Simulation summary

With DFT-r2SCAN, we obtain for FeCo4Pt4 (C2/m) a volume per atom of 13.3 Å³ per atom.
With DFT-r2SCAN, we obtain for LaCuSb2 (I4/mmm) a formation energy of -0.82 eV/atom.
Calculations on tetragonal As2 Mn1 Rb1 Zn1 (P4_2/mmc) with DFT-r2SCAN yield a bulk modulus of 31 GPa.
With DFT-r2SCAN, we obtain for cubic antiperovskite Ba3SbN a total magnetic moment per atom of 0.00 Bohr magnetons per atom.